Calculated properties

When SiMe3Cl adsorbed on bare α-quartz SiO2(0001), closed by siloxane bridges (molecular adsorption, coverage 0.70 nm⁻²) is calculated with HSE06-D3//r²SCAN+rVV10 (remark: not checked against measurements), the adsorption energy (negative if bound) is -0.45 eV.